trigonal CdCsLiS$_{2}$ (P3m1, No. 156) by r²SCAN -> hole effective mass m$_{h}$* harmonically averaged over directions 0.816 m_e
Zr2SnS2Se4 (P3m1) by DFT-LDA (remark: doubtful: the gap is so narrow that the bands may be inverted) -> hole effective mass m$_{h}$* harmonically averaged over directions 0.259 m_e
tetragonal CdSSe$_{4}$Zn$_{4}$ (I$\bar{4}$m2, No. 119) by r²SCAN -> hole effective mass m$_{h}$* harmonically averaged over directions 0.313 m_e
orthorhombic AtBr$_{3}$Hf$_{4}$N$_{4}$ (Fmm2, No. 42) by vdW-DF2 -> hole effective mass m$_{h}$* harmonically averaged over directions 0.527 m_e, mixing enthalpy with respect to Pmmn HfNAt and Pmmn HfNBr -2.120 meV per atom
rhombohedral AsCa$_{2}$PS$_{6}$ (R3, No. 146) by rVV10 -> hole effective mass m$_{h}$* harmonically averaged over directions 1.638 m_e, Voigt–Reuss–Hill shear modulus 14.89 GPa, Hill-averaged Young's modulus 37.48 GPa, maximum zone-centre phonon frequency ω$_{max}$ of the modelled cell 530.8 cm^-1, mixing enthalpy with respect to R$\bar{3}$ CaPS$_{3}$ and R$\bar{3}$ CaAsS$_{3}$ 3.332 meV per atom, Poisson's ratio ν$_{H}$ in the Hill approximation 0.259
orthorhombic Li$_{2}$PtS$_{2}$ (Cmc2$_{1}$, No. 36) by TASK -> hole effective mass m$_{h}$* harmonically averaged over directions 1.062 m_e
orthorhombic MgPb$_{2}$Se$_{5}$Sn$_{2}$ (Imm2, No. 44) by r²SCAN (remark: doubtful: the gap is so narrow that the bands may be inverted) -> hole effective mass m$_{h}$* harmonically averaged over directions 0.207 m_e
SrCa3S4 (Cmmm) by r²SCAN+D3(BJ)-ATM -> hole effective mass m$_{h}$* harmonically averaged over directions 0.527 m_e
tetragonal Be$_{2}$P$_{4}$SiSn (I$\bar{4}$, No. 82) by GLLB-SC -> hole effective mass m$_{h}$* harmonically averaged over directions 0.290 m_e
tetragonal GeHf$_{2}$O$_{8}$Sn (I$\bar{4}$m2, No. 119) by r²SCAN (remark: doubtful) -> hole effective mass m$_{h}$* harmonically averaged over directions 1.594 m_e
Mg2GeSiAs4 (I-4) by AK13 -> hole effective mass m$_{h}$* harmonically averaged over directions 0.358 m_e
tetragonal Al$_{2}$InNP$_{2}$ (I$\bar{4}$m2, No. 119) by r²SCAN -> hole effective mass m$_{h}$* harmonically averaged over directions 0.272 m_e
tetragonal O$_{4}$SiZn$_{2}$ (I$\bar{4}$2m, No. 121) by PBEsol+D3(BJ) -> hole effective mass m$_{h}$* harmonically averaged over directions 1.774 m_e
cubic Cs$_{3}$FO$_{4}$S (P$\bar{4}$3m, No. 215) by MN15-L (remark: doubtful) -> hole effective mass m$_{h}$* harmonically averaged over directions 3.165 m_e
orthorhombic AlAs$_{3}$BGa (C222$_{1}$, No. 20) by r²SCAN -> hole effective mass m$_{h}$* harmonically averaged over directions 0.226 m_e
Ba3SiSe5 (I4/mcm) by r²SCAN -> hole effective mass m$_{h}$* harmonically averaged over directions 0.569 m_e